Simulation summary

r2SCAN+D4 predicts that BiOF (space group Pnma, no. 62) has an E_f of -1.9 eV per atom.